added Ta atom in a-Ta2N, relaxed from the largest voids, mean over sites; DFT (r2SCAN) (remark: not checked against measurements; a learned potential made the glass; the glass settled further at some sites); solution energy (against bulk Ta): 0.14 eV
hydroxylated rutile SnO2(110), with 4.7 terminal OH and 4.7 bridging OH per nm², reaction O-Sn(tBu)(NMe2)2* + H2O → O-Sn(tBu)(NMe2)(OH)* + HNMe2 (co-reactant's ligand exchange; following O-H* + Sn(tBu)(NMe2)3 → O-Sn(tBu)(NMe2)2* + HNMe2; the grafted Sn is bonded to one O of the surface), 1.29 nm² cell; r2SCAN+rVV10 (remark: not checked against measurements; other bonds change too; sensitive to the slab's thickness); reaction energy (from the separated reactants to the separated products): -0.22 eV; reaction energy (from the separated reactants to the adsorbed products, before desorption): -0.81 eV; desorption energy of the gaseous product: 0.59 eV
protolytic ligand substitution of MoF5(g) with HN(CH3)2(g) that produces Mo(N(CH3)2)F4(g) and releases HF(g); transition-state theory with Eckart tunneling on PW6B95-D3(BJ)//ωB97X-D3(BJ) (remark: the same calculation in ωB97M-V missed its lab check on rates; overstated, as the saddle lies below the reactants); log10 of the rate constant in cm³ molecule⁻¹ s⁻¹ (100 °C, high-pressure limit): -13.8; log10 of the rate constant in cm³ molecule⁻¹ s⁻¹ (200 °C, high-pressure limit): -14.0; log10 of the rate constant in cm³ molecule⁻¹ s⁻¹ (300 °C, high-pressure limit): -14.1; log10 of the rate constant in cm³ molecule⁻¹ s⁻¹ (400 °C, high-pressure limit): -14.1
sinoite (disilicon dinitride oxide), point defect Bi_Si, charge 0, spin 1/2, about C1 symmetry, nucleus: O with 1 Si at 1.63 Å and 1 Bi at 2.10 Å, with the most spin; DD-PBE0 on HSE06 geometries; isotropic ¹⁷O hyperfine coupling a: -94.3 MHz; axial ¹⁷O hyperfine coupling b (A∥ = a + 2b): -53.8 MHz; net spin on the atom (in its Voronoi cell): 0.298 electrons
hydrogen-doped anatase TiO2 (I41/amd), 1.56% O-site substitution, 9.1×10²⁰ cm⁻³, periodic array of neutral dopants, at the undoped r2SCAN lattice, no spin-orbit coupling; LAK on r2SCAN geometries (remark: the same calculation in HSE06 missed its lab check); optical effective mass (undoped host with as many electrons in rigid bands): 0.905 m_e; unscreened plasma energy (undoped host with as many electrons in rigid bands): 1.18 eV
Ba-doped rock-salt SrO (4 Ba replacing Sr in 16 formula units), one quasi-random cell, stress-free, space group P1, pseudocubic axes a ≤ b ≤ c; DFT (LDA) (remark: not checked against measurements; includes local shifts around the defects); mean polar displacement of Sr along a: 0.000 Å; mean polar displacement of Sr along b: 0.001 Å; mean polar displacement of Sr along c: 0.000 Å; ionic polarization from formal charges: 0.2 μC/cm²
Ta(110) bearing 0.8 terrace F per nm², etch step *TaOF + *F → TaOF2(g) (the Ta is an adatom, and takes F from the terrace), 1.23 nm² cell; r2SCAN+rVV10; zero-point correction to the activation barrier: -0.02 eV
aqueous-phase [La(C2H4NO2)2(H2O)5]+, capped square antiprismatic, singlet, ligand bound by 2 amine N and 2 carboxyl O; ligand, in any protonation state: glycinate; B3LYP-D4/C-PCM with no outer waters; O-H bond length of the most positive H: 0.970 Å; zero-point energy: 669.3 kJ/mol; coordination number of La: 9
diamond-cubic Ge [Fd-3m], Bi on Ge's site next to S on Ge's site, at the measured lattice, charge 0, spin 1/2, about Cs symmetry, nucleus: Ge with 3 Ge at 2.44 to 2.47 Å and 1 S at 2.67 Å, with the most spin; hybrid DFT (HSE06) (remark: this charge is never the stable one; sensitive to the k-mesh; the isotropic part lacks core polarization); isotropic ⁷³Ge hyperfine coupling a: -226 MHz; axial ⁷³Ge hyperfine coupling b (A∥ = a + 2b): -15.2 MHz
wurtzite GaN with Mg on 37.5% of the cation sites and W on 12.5% of the cation sites, stress-free, one quasi-random Ga24Mg18W6N48 cell, uniform polarization reversal through the layered hexagonal structure; r2SCAN+rVV10 (remark: this method missed its lab check; an electronic state is unsure; real films switch at far lower fields); intrinsic coercive field from the path's steepest slope (forward): 14.7 MV/cm; intrinsic coercive field from the path's steepest slope (backward): 12.7 MV/cm
ligand redistribution SiH2(CH3)2(g) + BH3(g) → SiH3CH3(g) + BH2CH3(g); ωB97M-V//ωB97X-D3(BJ); Eckart tunneling factor at the highest transition state (100 °C): 1; Eckart tunneling factor at the highest transition state (200 °C): 1; Eckart tunneling factor at the highest transition state (300 °C): 1; Eckart tunneling factor at the highest transition state (400 °C): 1
diffusion of the pair of substitutional P and a vacancy on Si sites along the (113) twin boundary in C54 TiSi2, with a the shortest axis and c the longest; DFT (r2SCAN) (remark: not checked against measurements); segregation energy from the same defect in bulk TiSi2 (negative if bound): -1.76 eV
GaAs (gallium arsenide), point defect Al_i, charge +3; HSE06 (partly with r2SCAN force constants) + T-matrix (remark: not checked against measurements; the defect's scattering is probably a little low; a charged defect's resonance can depend on the cell's size); lowest resonant phonon-scattering frequency (sharp or broad, from the scattering phase shifts): 4.3 THz
amorphous In-Ga-Zn oxide (In:Ga:Zn = 2:1:3), In atom (bonded to 6 O; to 5 O without the defect; 2.72 Å from the defect) at interstitial H (charge -1; as a hydroxyl; nearest metals Zn at 2.5 Å, Zn at 2.6 Å, Zn at 2.6 Å, Ga at 2.7 Å and In at 2.7 Å); LAK on r2SCAN geometries (remark: such values missed their lab check, which had only other elements; a learned potential made the glass; it may ionize in a larger cell; metals trap two of the electrons, and in HSE06 such forms are almost never as stable as charge +1); quadrupole coupling C_Q of ¹¹⁵In: 277 MHz
short-circuited RuAl(110)/Hf0.5Zr0.5O2(001)/RuAl(110) capacitor with a ferroelectric Pca2_1 film, 8 cation planes thick, ordered alloy, CsCl-type RuAl strained to fit the film, abrupt single-domain model, polarization counted from cubic fluorite, with 1 O added for each outermost cation at its top interface, at the top electrode; r2SCAN+rVV10 (remark: this method missed its lab check; an electrode reconstructed; includes any change in the interface's bonding); change in the electron barrier on polarization switching (pointing away from the electrode minus toward it): 0.16 eV; effective screening length: 0.013 Å
AbC AcB-stacked ZrSSe on HfSe2, with ZrSSe ordered Se-Zr-S from the bottom, sites lettered from the bottom, anions in capitals, strained to a common lattice; rev-vdW-DF2 (remark: not checked against measurements; sensitive to the choice of valence shells); interlayer spacing between the facing atomic planes: 3.091 Å
the aqueous reaction H3PO4 + Si(OH)2(OSiH3)(CH2CH2CF3) → Si(OH)2(CH2CH2CF3)(OP(O)(OH)2) + SiH3(OH), undissociated molecules at 1 mol/L in pure water, no explicit solvent; ωB97M-V/C-PCM//B3LYP-D4 (remark: checked against only a few measurements); Gibbs energy of reaction at 25 °C: 10.9 kJ/mol
Al(CH3CH(CH2)CH3)3 adsorbed on Al-terminated RuAl(100) precovered with 11.2 F per nm², 1.61 nm² cell; r2SCAN+rVV10//rev-vdW-DF2 (remark: the same calculation in rev-vdW-DF2 missed its lab check on clean surfaces; the surface itself rearranges; an adsorbed state may be short-lived; only a state on top of the layer, and a chemisorbed one may have been missed; the search may have missed a lower arrangement of the layer); adsorption energy (negative if bound): -1.20 eV
WC (tungsten carbide) [P-6m2, #187], interstitial S diffusion, at rest S takes a site of C and pushes that atom out; RPBE on rescaled r2SCAN geometries (remark: not checked against measurements; the small cell strains the saddle, raising its energy; a lower path may have been missed); migration barrier for diffusion in three dimensions (without zero-point energy): 4.86 eV; migration barrier for diffusion in three dimensions (with zero-point energy from r2SCAN): 4.86 eV
a single Ti adatom at a B step (with a triangular microfacet) of Ag(111); r2SCAN+rVV10 (remark: this method missed its lab check on metal adatoms; one such structure, met by chance); adsorption energy from the free atom, once it has entered or rearranged the surface: -3.665 eV
the reaction CCC* → C2* + C* on Co/Si-terminated CoSi2(110); optB88-vdW//rev-vdW-DF2 (remark: the same calculation in rev-vdW-DF2 missed its lab check); activation barrier from the adsorbed reactant: 1.79 eV
a-Al2SiO5, reaction Al-O + NH3 → Al-NH2 + H-O of one molecule with one Al-O bond, at one 1.8 Å bond picked as typical, with the attacked Al bonded to 4 O, and the leaving O to 1 Si and 2 Al at angles of 92° and 138° to the bond, in the product; r2SCAN+rVV10 (remark: a learned potential made the glass; other bonds change too); distance from the attacked Al to the leaving O: 2.48 Å; distance from the attacked Al to the molecule's N: 1.91 Å; distance from the molecule's N to the transferred H: 3.38 Å; distance from the leaving O to the transferred H: 0.99 Å
the reaction CH3CH2OH* → CH3CHOH* + H* on Rh(111) precovered with 1.9 (MeCp) per nm², 1.57 nm² cell; r2SCAN+rVV10//rev-vdW-DF2 (remark: not checked against measurements; the slab's lower magnetic state isn't used); reaction energy (each species adsorbed separately): -0.18 eV
initial complex formed by ReCl5 and SiH2Cl2 en route to Re(SiHCl2)Cl4 and HCl via gas-phase silylation, triplet; PBE0-D3(BJ)//ωB97X-D3(BJ) (ωB97X-V for some structures) (remark: not checked against measurements; strong spin-orbit coupling is left out); enthalpy at 298 K relative to the separated reactants: -14.4 kJ/mol
the reaction Ni(CH2CHCH2)2* → Ni(CH2CHCH2)(CH2CHCH)* + H* on Ni-terminated δ-Ni2Si(100) (axes b < a < c); harmonic transition-state theory on rev-vdW-DF2 (remark: this method missed its lab check on barriers); log10 of the forward rate constant in s⁻¹ (200 °C): 6.2; log10 of the forward rate constant in s⁻¹ (300 °C): 7.4; log10 of the forward rate constant in s⁻¹ (400 °C): 8.2
thermal ALD of Ir on Ir(100) from IrCp(CO)2, then NH3, doses: 10 Pa for 2 s then 100 Pa for 10 s, with 5 s purges; a mean-field microkinetic model on r2SCAN+rVV10//rev-vdW-DF2 (worse than guessing on published processes) (remark: this model missed its lab check; the precursor already loosens a ligand as it lands; the model has no sink for the precursor's carbon, so any that stays limits growth; self-limited growth, with solid C favoured); net Ir growth per cycle (400 °C): 1.4 atoms/nm²
InGaZnO4 (IGZO), lattice O atom given an initial recoil energy, layered, Ga/Zn-ordered structure, axes b < a < c, bonded to 1 Ga and 3 In, 182-atom cell at 0 K, kicked about 3° off [-100], 28° from pointing at a bonded neighbour, on a line that passes 1.1 Å from the In atom 2.0 Å ahead, one trajectory after a recoil of 22.6 eV; DFT (r2SCAN) (remark: not checked against measurements; may depend on the k-points and the cell's size); energy stored in the relaxed damage: 5.72 eV
(Sr, Si)-codoped w-GaN with Sr on 25% and Si on 25% of cation sites, stress-free, one quasi-random Ga24Sr12Si12N48 cell; DFT (LDA) (remark: not checked against measurements; functionals disagree widely); electromechanical coupling kt²: 1.2 %
breaking of the Ga-As bond in a cluster model of GaAs, Ga(OH)2(H2O)-AsH2, on reaction with HF in the aqueous phase, 2 further explicit waters, etchant at 1 mol/L, a path on which the metal first binds the new group; PBE0-D3(BJ)/SMD//B3LYP-D4 (remark: this method missed its lab check; includes the metal's uptake of water; the metal may hold too few waters); Gibbs energy of the reactant complex relative to the separated reactants (25 °C): -13.6 kJ/mol; Gibbs energy of the first transition state relative to the separated reactants (Ga-F forms, Ga-O breaks and 2 H transfers, 25 °C): 29.3 kJ/mol; Gibbs energy of the first intermediate relative to the separated reactants (with the bond whole and a new group other than water on the metal, 25 °C): -28.1 kJ/mol; Gibbs energy of the second transition state relative to the separated reactants (3 H transfers, 25 °C): 39.8 kJ/mol; Gibbs energy of the second intermediate relative to the separated reactants (with the bond whole and a new group other than water on the metal, 25 °C): 8.1 kJ/mol; Gibbs energy of the product complex relative to the separated reactants (25 °C): -4.5 kJ/mol
amorphous indium zinc oxide with an atomic In:Zn ratio of 5:1, O atom (bonded to 3 In and 1 Zn; to 4 In without the defect; 3.76 Å from the defect) at interstitial H (charge -1; as a hydroxyl; nearest metals Zn at 2.4 Å, In at 2.6 Å, In at 2.6 Å, In at 2.7 Å and In at 2.9 Å); DFT (r2SCAN) (remark: such values missed their lab check; a learned potential made the glass; metals trap two of the electrons, and in HSE06 such forms are almost never as stable as charge +1; includes a lasting rearrangement of the glass); quadrupole coupling C_Q of ¹⁷O: -3.62 MHz; field-gradient asymmetry η: 0.71
reactant complex of the gas-phase oxidative addition Ru(cod)(CO)2 + CH3OH → RuH(CH3O)(cod)(CO)2, singlet; cod: 1,5-cyclooctadiene; PW6B95-D3(BJ)//ωB97X-D3(BJ) (remark: not checked against measurements); enthalpy at 298 K relative to the separated reactants: -29.0 kJ/mol
NiAl (nickel monoaluminide) [Pm-3m, #221], kink in the [1-11]-oriented step on the (110) surface, unreconstructed, from the vicinal (6 5 -2) and (10 7 -2) surfaces with kinks 8.3 and 11.6 Å apart and terraces 7.7 and 8.5 Å wide, mean of its four sorts of kink; RPBE on rescaled PBEsol geometries (remark: the same calculation in r2SCAN+rVV10 missed its lab check; not converged with the slab's thickness or the k-mesh; negative in at least one functional, perhaps from numerical error or the kinks' interaction); kink formation energy: 255 meV